{"formula": "CsCu5Se3", "sg": "Pmma", "case": "(100) surface, 5.0 Å film", "xc": "SevenNet-l3i5 (machine-learned potential)", "surface energy [J/m²]": 0.3}